Simulation summary

When the aqueous cleavage of the Si-N bond of Si(OSiH3)2(NH2)-NHSiH3 (a cluster model of silicon oxynitride) by H2PO4⁻ (3 further explicit waters, etchant at 1 mol/L, an alternative to the lowest path found, associative path) is calculated with r2SCAN-D4/SMD//B3LYP-D4 (remark: this method missed its lab check; ωB97M-V's Si-N barriers are far below those from measured etch rates), the Gibbs free energy barrier at 25 °C (largest rise from the reactants or any preceding minimum) is 40.1 kJ/mol.
When a surface Ru atom (bonded to H and 9 Ru, and to C of the adsorbate; level with the adsorbate-free surface's top heavy atom) beside intact adsorbed CpH on bare Ru(0001) surface (adsorption density 0.99 nm⁻²) is calculated with r2SCAN on r2SCAN+rVV10 geometries, the ground-state partial charge on Ru from Bader analysis is 0.04 e and the Bader charge on core-ionised Ru, counting the hole's positive charge is -0.24 e.
When the ligand transfer F* + SiHCl(CH3)2 → H* + SiFCl(CH3)2, which hands H to a top Zr atom (originally bonded to 6 F) on β-ZrF<sub>4</sub> (100) facet (1.54 nm² surface cell) is calculated with rev-vdW-DF2//r2SCAN+rVV10 (remark: not checked against measurements), the adsorption energy of the reactant in the initial state, negative when bound is -0.51 eV, the net reaction energy including product desorption, relative to the separated reactants is 1.06 eV, the E(adsorbed products) − E(separated reactants) is 0.12 eV and the desorption energy of the product molecule is 0.95 eV.
We ran harmonic transition-state theory on RPBE//rev-vdW-DF2 on the reaction MoCp2Cl2* → Mo(cyclo[CCHCHCHCH])CpCl2* + H* on Mo(110) precovered with 6.8 Cl per nm² (surface cell area 1.75 nm²) (remark: any barrier to entering the layer is left out; may be too fast, as any rise to the separated fragments isn't counted) and found that its log10 of the reactive sticking coefficient at 300 °C, neglecting site blocking by the layer is -20.7.
When an O atom (bonded to 3 Al at 1.72 to 1.82 Å; 2.3 Å from the defect's centre; 2.6 Å into the amorphous Al2O3 from the interface) at an O vacancy (charge 0; 4.2 Å into the amorphous Al2O3 from the interface) in a stack of amorphous ZrO<sub>2</sub> on an amorphous Al<sub>2</sub>O<sub>3</sub> substrate is calculated with r2SCAN ΔSCF on HSE06 geometries (remark: atoms' shifts narrowly missed their lab check; one small model of the interface; includes this model's interface dipole), the O 1s chemical shift from the average binding energy in the bulk-like region of the amorphous ZrO<sub>2</sub> in the absence of the defect is 1.06 eV.
When an O atom (bonded to 3 Ga; to 2 Ga and 1 Zn without the defect; 3.12 Å from the defect) at interstitial H (charge -1; as H on metal; nearest metals Ga at 1.5 Å, Zn at 2.8 Å, Zn at 2.9 Å, Ga at 3.1 Å and Ga at 3.2 Å) in a-GaZnO (Ga:Zn = 1:1) is calculated with DFT-r2SCAN (remark: such values missed their lab check; a learned potential made the glass; usually not the lowest form at this charge), the C_Q (e²qQ/h) of ¹⁷O is -5.29 MHz and the electric field gradient asymmetry parameter is 0.56.
We ran TASK on r2SCAN geometries on 4H-SiC (P63mc) doped with cadmium to 3.0×10²¹ cm⁻³ (6.25% of the silicon sites) (neutral impurity under periodic boundary conditions, hexagonal-layer site surrounded by 4 C, site-symmetry group 3m, cell held at the undoped r2SCAN lattice, without spin-orbit coupling) (remark: not checked against measurements; another form is close in energy, and other methods may prefer it; the valence band edge is ill-defined) and found that its computed center energy of the second-lowest minority-spin in-gap band relative to E<sub>v</sub> is 0.86 eV, its computed lower edge of the second-lowest minority-spin impurity band in the band gap relative to the VBM is 0.27 eV, its computed top of the second-lowest minority-spin impurity band in the band gap, measured from the valence-band maximum is 1.21 eV, its band filling of the second-lowest minority-channel impurity band inside the gap is 5 %, its percentage of the second-lowest minority-spin in-gap impurity band on Cd is 22 % and its site-projected weight on the neighbors of Cd (second in-gap impurity band from the bottom, minority spin) is 57 %.
We ran DFT-HSE06 on Pca21-phase HfO<sub>2</sub> doped with 6.25% Al and 6.25% Gd (cation-site basis) and containing 3.12% compensating O vacancies (O-site basis) (relaxed lattice parameters and positions (zero stress), one Hf<sub>28</sub>Al<sub>2</sub>Gd<sub>2</sub>O<sub>62</sub> SQS, no configurational averaging) (remark: not checked against measurements; the polar phase is strongly distorted) and found that its lattice constant a is 5.224 Å, its unit-cell edge b is 5.069 Å and its unit-cell dimension along the c axis is 5.073 Å.
When the gas-phase dissociative electron attachment e⁻ + Sc(NEtMe)2(OH) → Sc(NEtMe)(OH) + NEtMe⁻ is calculated with PBE0-D3(BJ)//ωB97X-D3(BJ) (remark: not checked against measurements), the thermochemical threshold at 0 K is 3.05 eV.
When a C atom (bonded to H and 2 C, and to Ru of the surface; one of 4 alike) of intact adsorbed phenol on bare RuAl(110) (coverage 1.00 per nm²) is calculated with r2SCAN ΔSCF on r2SCAN+rVV10 geometries (remark: its lab check passed, but had no case like this), the C 1s core-level binding energy relative to E<sub>F</sub> (calibrated against one experimental peak) is 284.24 eV.
We ran DFT-r2SCAN on tetragonal NbAl<sub>3</sub> (niobium trialuminide) in I4/mmm (D0₂₂, ideal shear in the (110)[1-11] system, relaxed (other stresses zero)) and found that its effective elastic constant of the slowest sound wave at shear strain γ = 21% is 1.1 GPa.
When wurtzite Al<sub>0.67</sub>Sc<sub>0.33</sub>N with Si on 4.17% of the cation sites and C on 4.17% of the anion sites (stress-free, one Al<sub>30</sub>Sc<sub>16</sub>Si<sub>2</sub>C<sub>2</sub>N<sub>46</sub> SQS, most favourable unconstrained ferroelectric reversal path identified in a cell of 48 f.u.) is calculated with HSE06 on r2SCAN+rVV10 geometries, the computed electronic band gap (at the transition state) is 3.34 eV.
When a single Pt adatom on the W(100) surface is calculated with DFT-PBEsol (remark: the same calculation in r2SCAN+rVV10 missed its lab check on metal adatoms), the ΔE<sub>ads</sub> from the free atom (negative = exothermic) is -7.582 eV.
When Ca<sub>5</sub>Ti<sub>4</sub>O<sub>13</sub> in the Ruddlesden-Popper structure (fully relaxed, space group Cmc2_1, axes of the ideal Ruddlesden-Popper cell with a ≤ b) is calculated with r2SCAN+rVV10, the a is 3.819 Å, the cell parameter along the b axis is 3.819 Å, the length of lattice vector c is 34.556 Å and the cell volume per formula unit is 252.00 Å^3.
We ran DFT-PBEsol on W diffusion within the Σ5 symmetric tilt grain boundary with (210) boundary plane and [001] tilt axis in fcc Rh (remark: the same calculation in r2SCAN missed its lab check) and found that its E<sub>m</sub> of the substitutional W–Rh vacancy pair along [001] is 1.44 eV, its E<sub>m</sub> of the substitutional W–Rh vacancy pair along [1-20] is 1.75 eV, its migration energy of the W interstitial or interstitialcy along [001] is 1.19 eV and its migration energy of the W interstitial or interstitialcy along [1-20] is 1.53 eV.
We ran DFT (LDA) on an antiparallel bilayer of CdI2-type ZnBr2 on SnS2 in AbC AcB stacking (sites lettered from the bottom, anions in capitals, strained to a common lattice) (remark: not checked against measurements) and found that its interlayer distance between facing atomic planes is 3.000 Å, its change in electrostatic potential from the bottom vacuum to the top vacuum is 171.3 mV, its interlayer shear mode of rigid layers is 17.2 cm-1 and its rigid-layer compressional mode frequency is 30.9 cm-1.
We ran DFT-PBEsol on polar orthorhombic (Pca21) ZrO2 with Sc on 12.5% of the cation sites and W on 6.25% of the cation sites (stress-free, one quasi-random Zr26Sc4W2O64 cell) (remark: not checked against measurements) and found that its B<sub>H</sub> is 184 GPa and its G<sub>H</sub> is 96 GPa.
We ran harmonic transition-state theory on RPBE//rev-vdW-DF2 on MoF<sub>6</sub>* dissociation into MoF<sub>5</sub>* and F* on the Si-terminated (112) surface of tetragonal MoSi<sub>2</sub> with 4.8 preadsorbed I atoms per nm² (surface cell area 1.24 nm²) (remark: the surface itself rearranges; the layer rearranges into a higher form than its reference, and a lower one may exist; any barrier to entering the layer is left out; may be too fast, as any rise to the separated fragments isn't counted) and found that its log10 of the reactive sticking coefficient at 300 °C, neglecting site blocking by the layer is -8.7.
When an O atom (of a hydroxyl; neighbours Zn at 2.01 Å (which has 4 O), Zn at 2.07 Å (5 O), In at 2.48 Å (5 O); H at 0.978 Å; 0.98 Å from the defect) at interstitial H (charge -1; as a hydroxyl; nearest metals Zn at 2.4 Å, Zn at 2.5 Å, Zn at 2.8 Å, Zn at 2.8 Å and Zn at 2.8 Å) in a-InZnO (In:Zn = 1:1) is calculated with r2SCAN ΔSCF (remark: a learned potential made the glass; it may ionize in a larger cell; metals trap two of the electrons, and in HSE06 such forms are almost never as stable as charge +1; without the cell's charged background, about 0.2 eV higher per unit of positive charge), the ΔE<sub>B</sub>(O 1s) with respect to the pristine-film O average is 1.11 eV.
We ran HSE06 ΔSCF on r2SCAN+rVV10 geometries on a C atom (in C12H29O4Zr; bonded to H, O and 2 C; C-O 1.40 Å, C-C 1.52 Å; one of 3 alike) of reacted Zr(OiPr)4 (turned into C12H29O4Zr (with H from the slab, on O)) on α-cristobalite SiO2(101) with 4.9 single silanols per nm² (coverage 0.61 per nm²) (remark: not checked against measurements; other products may be lower) and found that its core-level C 1s binding-energy shift (relative to C bonded to H, O and 2 C in gaseous Zr(OiPr)4) is -0.37 eV.
When an N atom (bonded to 2 C and Sn; one of 2 alike) of intact adsorbed Sn(NMe2)4 on bare Ge(100), with buckled dimers (p(2×2)) (coverage 0.78 per nm²) is calculated with r2SCAN ΔSCF on r2SCAN+rVV10 geometries (remark: its lab check passed, but had no case like this; at best metastable, as a reacted form is lower; less sure, as electrons probably drifted into a level that the hole pulls down), the N 1s binding energy (referenced to the vacuum level of the adsorbate-free surface, calibrated to one measured line) is 403.27 eV.
We ran harmonic transition-state theory on RPBE//rev-vdW-DF2 on the reaction Ir(MeCp)(cod)* → Ir(MeCp)* + cod* on Ir(211) precovered with 5.5 H per nm² (1.82 nm² cell, cod: 1,5-cyclooctadiene) (remark: an adsorbate's ring lies on the surface, and has nearly left its metal; the barrier may be far too high, as the path may not begin at the reactant's lowest pose; a lower path may have been missed; may be too fast, as any rise to the separated fragments isn't counted; the reactant is unbound in this method, so this means little) and found that its log₁₀ of the forward rate constant k<sub>f</sub> (s⁻¹) at 200 °C is 1.5, its log₁₀ of the forward rate constant k<sub>f</sub> (s⁻¹) at 300 °C is 3.5 and its log₁₀ of the forward rate constant k<sub>f</sub> (s⁻¹) at 400 °C is 4.8.
When wurtzite GaN co-doped with Zn (25% of cation sites) and Ge (25% of cation sites) (zero external stress, single Ga<sub>24</sub>Zn<sub>12</sub>Ge<sub>12</sub>N<sub>48</sub> SQS cell, concerted ferroelectric switching via layered hexagonal geometry) is calculated with DFT (LDA) (remark: the same calculation in r2SCAN+rVV10 missed its lab check; real films switch at far lower fields), the ideal coercive field from the steepest point of the switching energy profile, forward is 40.5 MV/cm and the intrinsic switching field from the maximum slope of the energy path, backward is 38.7 MV/cm.
We ran harmonic transition-state theory on r2SCAN+rVV10//rev-vdW-DF2 on the reaction Hf(NH3)Cl2* → Hf(HCl)(NH2)Cl* on Hf/N-terminated HfN(100) (remark: the same calculation in rev-vdW-DF2 missed its lab check on barriers; only an estimate, as no saddle converged) and found that its log₁₀ of the forward rate constant k<sub>f</sub> (s⁻¹) at 200 °C is -3.9, its log₁₀ of the forward rate constant k<sub>f</sub> (s⁻¹) at 300 °C is -0.9, its log₁₀ of the forward rate constant k<sub>f</sub> (s⁻¹) at 400 °C is 1.2 and its log10(k<sub>rev</sub>/s⁻¹) at 300 °C is 12.3.